DFT results

TPSS gives NaLiS<sub>2</sub> in No. 187 (remark: doubtful: it includes the strain energy of another functional's geometry) a relative energy vs. P63/mmc ordering of 36.55 meV per atom.